Simulation summary

- CaB4O7 (space group Pmn21), (100) surface, ending in half a plane of CaO over B, from the bulk band edges: r2SCAN ionization potential 5.60 eV
- Zn2SnSe4(101) (space group I-42m), Se termination above Zn, from the bulk band edges: r²SCAN+rVV10 ionization potential 6.06 eV
- C-type scandia(110), ScO2 termination above Sc2O2, from the bulk band edges: r2SCAN ionization potential 5.91 eV
- 2-manganese tetraphosphide(010) (space group P-1), P termination above P and Mn, from the bulk band edges: HSE06 ionization potential 6.20 eV
- ZnMnAl4Se8 (space group P-4), (100) surface, ending in Se over Se (out of 3 Se) and ZnAl2, from the bulk band edges: HSE06 ionization potential 7.39 eV
- Rb5InPb8 (space group R-3m), (0001) surface, ending in half a plane of Rb over Pb, from the bulk band edges: r2SCAN ionization potential 2.12 eV
- Al5C3N(0001) (space group P6_3/mmc), Al termination above C, from the bulk band edges: r2SCAN ionization potential 4.30 eV
- LiBa3Ru2O9(001) (space group Cmcm), Li termination above BaO3, from the bulk band edges: HSE06 ionization potential 4.68 eV
- SrSn(PO4)2 (space group C2/c), (20-1) surface, ending in half a plane of Sr over O, from the bulk band edges: r2SCAN ionization potential 7.85 eV
- MgCd2ZnSe4(102) (space group I-4), MgCd2ZnSe3 termination above Se, from the bulk band edges: r²SCAN+rVV10 ionization potential 6.16 eV
- GdCuO2(01-15) (space group R-3m), a half-occupied layer of GdO2 termination above Cu, from the bulk band edges: HSE06 ionization potential 5.91 eV
- CdZnSe2(30-1) (space group Cm), Cd2Zn2Se3 termination above Se, from the bulk band edges: r²SCAN+rVV10 ionization potential 5.94 eV
- CdZn4Se5(001) (space group I-4m2), a half-occupied layer of Zn termination above Se and Cd, from the bulk band edges: r2SCAN ionization potential 5.56 eV
- Ba2EuTaO6(11-20) (space group R-3), a half-occupied layer of O termination above O, from the bulk band edges: r2SCAN ionization potential 5.42 eV
- Sr(AsF6)F (space group P-1), (001) surface, ending in F over F, from the bulk band edges: r2SCAN ionization potential 9.65 eV
- Li2O2 (space group C2/m), (20-1) surface, ending in Li over O, from the bulk band edges: r2SCAN ionization potential 4.15 eV
- HfMoO4(110) (space group C2/m), O termination above Hf, from the bulk band edges: HSE06 ionization potential 6.66 eV
- dibarium trisilicate(001) (space group P2_1), O termination above Ba, from the bulk band edges: r2SCAN ionization potential 5.57 eV
- Cu2Al2SeS3(110) (space group C2), Se termination above Al, from the bulk band edges: r2SCAN ionization potential 5.58 eV
- InSb3S6(100) (space group P2_1/m), Sb termination above S, from the bulk band edges: r²SCAN+rVV10 ionization potential 5.13 eV
- Sc2Si9B36C(20-1) (space group Cm), a half-occupied layer of Sc termination above Si3B3C, from the bulk band edges: HSE06 ionization potential 5.52 eV
- HgCdS2(110) (space group Pna2_1), CdS termination above HgS, from the bulk band edges: HSE06 ionization potential 6.29 eV
- BaCaVO(PO4)2(100) (space group P2_1/c), a half-occupied layer of O termination above a half-occupied layer of O and O, from the bulk band edges: HSE06 ionization potential 8.15 eV
- NbSbF10(001) (space group P-1), F termination above F, from the bulk band edges: HSE06 ionization potential 12.33 eV